At the r2SCAN molecular dynamics level, the recoil ejection of H from the surface of hydroxylated ($\bar{1}$11) surface of monoclinic HfO$_2$, with 2.3 terminal and 2.3 bridging OH per nm² (PKA: outermost H with 1 H–O bond to the surface, E$_{PKA}$ = 5.892 eV, direction: outward normal, cell: 1.31 nm², temperature: 0 K, one trajectory) shows a kinetic energy of the H along the normal (at 1.69 fs) of 4.04 eV, a kinetic energy of the H along the normal (at 3.93 fs) of 1.44 eV, a kinetic energy of the H along the normal (at 8.69 fs) of 0.24 eV, a kinetic energy of the H along the normal (at 16.61 fs) of 0.21 eV and a kinetic energy of the H along the normal (at 24.5 fs) of 0.20 eV.